{"compound": "Nb7B4C4", "space_group": "Immm, #71", "system": "neutral Nb monovacancy (VNb), Wyckoff position 4j (0.5, 0, 0.08), Nb-rich limit", "method": "r²SCAN", "unrelaxed defect formation energy [eV]": 4.76, "change in net magnetic moment [μB]": 0.0}
{"compound": "ScAlO3 perovskite", "space_group": "Pnma", "system": "Mg on Al's site", "method": "r²SCAN with HSE06 band edges", "remark": "further charges may be stable", "E(0/-1) - E_VBM [eV]": 0.84, "E_CBM - E(0/-1) [eV]": 5.73}